- a-Ag–Sb–Se (7 at.% Ag, 43 at.% Sb and 50 at.% Se): r2SCAN with HSE06's shift (remark: a learned potential made the glass; this method failed a lab check: Tauc gap, between like materials) computed Tauc optical gap 0.893 eV
- a-Ge–Sb–Te–Se (16 at.% Ge, 5 at.% Sb, 29 at.% Te and 50 at.% Se): r2SCAN with HSE06's shift (remark: a learned potential made the glass; this method failed a lab check: Tauc gap, between like materials) computed Tauc optical gap 1.08 eV
- amorphous As50Sb18Te32: r2SCAN with HSE06's shift (remark: a learned potential made the glass; this method failed a lab check: Tauc gap, between like materials) computed Tauc optical gap 0.572 eV
- amorphous Ti79Bi21 oxide: r2SCAN with HSE06's shift (remark: a learned potential made the glass) computed Tauc optical gap 3.66 eV, n at 633 nm 2.493
- amorphous Ge47Sb23S18Te12: r2SCAN with HSE06's shift (remark: a learned potential made the glass; this method failed a lab check: Tauc gap, between like materials) computed Tauc optical gap 0.290 eV
- a-SiBON (31.1 at.% Si, 5.1 at.% B, 51.7 at.% O and 12.1 at.% N): r2SCAN with HSE06's shift (remark: a learned potential made the glass) computed Tauc optical gap 4.83 eV, n at 633 nm 1.560
- amorphous Ta86Si14 oxide: r2SCAN with HSE06's shift (remark: a learned potential made the glass) computed Tauc optical gap 4.67 eV, n at 633 nm 2.015
- a-P–Te–Se (10 at.% P, 64 at.% Te and 26 at.% Se): r2SCAN with HSE06's shift (remark: a learned potential made the glass; this method failed a lab check: Tauc gap, between like materials) computed Tauc optical gap 0.741 eV
- a-As–Sb–Te–Se (25 at.% As, 15 at.% Sb, 35 at.% Te and 25 at.% Se): r2SCAN with HSE06's shift (remark: a learned potential made the glass; this method failed a lab check: Tauc gap, between like materials) computed Tauc optical gap 0.935 eV
- amorphous Si78B22 oxide: r2SCAN with HSE06's shift (remark: a learned potential made the glass) computed Tauc optical gap 8.46 eV, n at 633 nm 1.451
- a-SiYAlON (23.8 at.% Si, 12.5 at.% Y, 5.4 at.% Al, 26.2 at.% O and 32.1 at.% N): r2SCAN with HSE06's shift (remark: a learned potential made the glass) computed Tauc optical gap 4.39 eV, n at 633 nm 1.978
- a-SiCaAlON (25 at.% Si, 16 at.% Ca, 2.2 at.% Al, 31.8 at.% O and 25 at.% N): r2SCAN with HSE06's shift (remark: a learned potential made the glass) computed Tauc optical gap 4.92 eV, n at 633 nm 1.814